Calculated properties

At the PBE level, CrTi2O6 [C2/c] shows a mass density of 3.97 g/cm³ and a DOS(E_F) of 0.10 per eV per atom.